Computed values

a-InGaZnO4, Zn atom (bonded to 5 O at 2.04 to 2.20 Å), pristine structure from quench run 5 | LAK on r2SCAN geometries (remark: such values missed their lab check; a learned potential made the glass) | C_Q (e²qQ/h) of ⁶⁷Zn 11.4 MHz